Ca5ZnO6 in Amm2
functional: PBE
remark: doubtful: it includes the strain energy of another functional's geometry
E_f: -2.68 eV/atom

Mg5Se2Te3 in I-4m2
functional: PET-OMAD-S+D3(BJ) (machine-learned potential)
E_f: -0.91 eV/atom